formula; symmetry; system; method; mean density of states in a window of roughly ±0.2 eV centred on EF [states/eV per atom]
TaS2; R-3m; -; DFT (LDA); 0.535
CoAuAl3(11-20) slab; P3m1; 6.1 Å slab; DFT (LDA); 0.462
NbMoSe4; Pmma; freestanding sheet, 2 layers thick; r2SCAN+D3(BJ)-ATM; 0.553
MnP-type PtSi(001) slab; -; 11.9 Å slab; DFT-PBE; 0.317